DFT results

When P63/mmc NbSe2(0001) on P63/mmc Nb2AlC(10-10), fit 3 is calculated with r2SCAN+rVV10, the work of separation per unit area is 1.38 J/m2, the shortest distance across the interface is 2.59 Å and the contact potential Vc is 1.68 eV.

We ran r2SCAN+rVV10 on a Fd-3m HfW2(111)/C2/m MnPS3(001) stack (remark: this method failed a lab check: work of separation) and found that its work of separation per unit area is 3.25 J/m2.

When Fm-3m Li2Se(111) on P63/mmc WSe2(0001) is calculated with r2SCAN+rVV10, the work of separation per unit area is 0.280 J/m2, the shortest distance across the interface is 2.97 Å and the interface dipole is -0.0266 eV.

We ran r2SCAN+rVV10 on a Pm-3m NbIr3(100)/I41/amd Mo2N(001) stack and found that its work of separation per unit area is 4.32 J/m2, its shortest distance across the interface is 2.32 Å and its contact potential Vc is 1.33 eV.

We ran r2SCAN+rVV10 on a F-43m AlP(110)/I-42d CuBSe2(101) stack and found that its work of separation per unit area is 1.22 J/m2, its shortest distance across the interface is 2.16 Å and its interface dipole is 0.112 eV.

We ran r2SCAN+rVV10 on a C2/m NbAs2(20-1)/I4/mmm Li2CN2(100) stack (remark: this method failed a lab check: work of separation) and found that its work of separation per unit area is 0.490 J/m2.

We ran r2SCAN+rVV10 on Pnma Cd2GeAs4(001) on P4/ncc Sr3SiO5(100) and found that its work of separation per unit area is 0.567 J/m2, its shortest distance across the interface is 2.24 Å and its interface dipole is 2.10 eV.

We ran r2SCAN+rVV10 on P-3m1 PtTe2(0001) on P63/m AcBr3(10-10) (remark: this method failed a lab check: work of separation) and found that its work of separation per unit area is 0.141 J/m2.

We ran r2SCAN+rVV10 on an I-42d CuBSe2(110)/Pnnm InS(010) stack and found that its work of separation per unit area is 0.463 J/m2, its shortest distance across the interface is 1.88 Å and its interface dipole is -1.12 eV.

When Pnma Tl2BeF4(001) on I-42d CuInS2(110) is calculated with r2SCAN+rVV10, the work of separation per unit area is 0.403 J/m2, the shortest distance across the interface is 2.17 Å and the interface dipole is -1.03 eV.

When Fm-3m Al(100) on I-42d CuGaTe2(103), fit 3 is calculated with r2SCAN+rVV10 (remark: this method failed a lab check: work of separation), the work of separation per unit area is 1.07 J/m2.

When a P4/mmm SrNb4O6(001)/R-3m KPrTe2(10-14) stack is calculated with r2SCAN+rVV10 (remark: this method failed a lab check: work of separation), the work of separation per unit area is 0.756 J/m2.

We ran r2SCAN+rVV10 on a Fm-3m Mg2Si(110)/P42/mnm SnO2(110) stack and found that its work of separation per unit area is 1.83 J/m2, its shortest distance across the interface is 1.78 Å and its interface dipole is -1.42 eV.

When R-3m RbNdSe2(0001) on P63/mmc MoSe2(0001) is calculated with r2SCAN+rVV10, the work of separation per unit area is 0.230 J/m2, the shortest distance across the interface is 3.47 Å and the interface dipole is -2.06 eV.

We ran r2SCAN+rVV10 on a Fm-3m PtIn2(111)/P21/c Ba2Bi2O5(10-1) stack (remark: this method failed a lab check: work of separation) and found that its work of separation per unit area is 0.659 J/m2.

When a F-43m BN(110)/R-3m CdCN2(01-12) stack is calculated with r2SCAN+rVV10, the work of separation per unit area is 1.51 J/m2, the shortest distance across the interface is 1.63 Å and the interface dipole is 2.63 eV.

We ran r2SCAN+rVV10 on a F-43m InAs(110)/P3121 Te(10-10) stack and found that its work of separation per unit area is 0.538 J/m2, its shortest distance across the interface is 2.67 Å and its interface dipole is -0.0712 eV.

When a P-3m1 Ta2C(0001)/I-42d AgGaSe2(103) stack is calculated with r2SCAN+rVV10 (remark: this method failed a lab check: work of separation), the work of separation per unit area is 2.73 J/m2.

When a Pmn21 Te2SO7(010)/P63/mmc BaAgSb(11-20) stack is calculated with r2SCAN+rVV10, the work of separation per unit area is 0.443 J/m2, the shortest distance across the interface is 2.74 Å and the interface dipole is 1.47 eV.

When a Fm-3m Pt(111)/P4/nmm Ta2Se(001) stack, coincidence cell 2 is calculated with r2SCAN+rVV10, the work of separation per unit area is 1.38 J/m2, the shortest distance across the interface is 2.51 Å and the contact potential Vc is 2.02 eV.

We ran r2SCAN+rVV10 on a Fd-3m SrPd2(110)/Fm-3m TaC(100) stack and found that its work of separation per unit area is 2.29 J/m2, its shortest distance across the interface is 2.07 Å and its contact potential Vc is 0.160 eV.

We ran r2SCAN+rVV10 on a P63/mmc Re(10-10)/P42/mnm TiO2(101) stack (remark: this method failed a lab check: work of separation) and found that its work of separation per unit area is 2.50 J/m2.

When a R-3m CaCN2(01-12)/Pnma CaSc2O4(001) stack is calculated with r2SCAN+rVV10, the work of separation per unit area is 1.06 J/m2, the shortest distance across the interface is 2.25 Å and the interface dipole is -0.879 eV.

We ran r2SCAN+rVV10 on Fm-3m Au(111) on P-3m1 Ba3MgNb2O9(0001) (remark: this method failed a lab check: work of separation) and found that its work of separation per unit area is 0.854 J/m2.

We ran r2SCAN+rVV10 on P-4m2 CdZnTe2(100) [zincblende (110)] on P63/mmc WSe2(0001) and found that its work of separation per unit area is 0.216 J/m2, its shortest distance across the interface is 3.50 Å and its interface dipole is 0.0278 eV.

When a Cccm SrGa2Te4(010)/P63/mmc MoSe2(0001) stack is calculated with r2SCAN+rVV10, the work of separation per unit area is 0.321 J/m2, the shortest distance across the interface is 3.33 Å and the interface dipole is -0.276 eV.

When a R-3m LiPb(11-20)/P6/mmm BaAg5(11-21) stack is calculated with r2SCAN+rVV10, the work of separation per unit area is 1.20 J/m2, the shortest distance across the interface is 2.68 Å and the contact potential Vc is 0.544 eV.

When a Fm-3m SrS(100)/P42/mnm SnO2(110) stack, coincidence cell 2 is calculated with r2SCAN+rVV10, the work of separation per unit area is 0.948 J/m2, the shortest distance across the interface is 2.46 Å and the interface dipole is -2.20 eV.

We ran r2SCAN+rVV10 on a Fm-3m YB12(111)/P21/c La2SiO5(010) stack (remark: this method failed a lab check: work of separation) and found that its work of separation per unit area is 1.18 J/m2.

When a Fm-3m NdSb(100)/Fm-3m MgO(100) stack is calculated with r2SCAN+rVV10 (remark: this method failed a lab check: work of separation), the work of separation per unit area is 0.506 J/m2.

We ran r2SCAN+rVV10 on a C2/m CuAl(001)/Fd-3m Si(100) stack (remark: this method failed a lab check: work of separation) and found that its work of separation per unit area is 2.31 J/m2.

When a Pm-3m NdCd(111)/P-31m Ta2N(0001) stack is calculated with r2SCAN+rVV10, the work of separation per unit area is 2.88 J/m2, the shortest distance across the interface is 2.90 Å and the contact potential Vc is -1.03 eV.